Computed values

trigonal Al2BN2P (space group P3m1, No. 156)
functional: HSE06 hybrid DFT
remark: doubtful: it includes the strain energy of another functional's geometry
E_f: -0.76 eV atom⁻¹

cubic Lu2Ni2O7 (space group Fd-3m, No. 227)
functional: HSE06 hybrid DFT
v_t (polycrystal): 3.956 km s⁻¹
Debye temperature from elastic constants: 601.3 K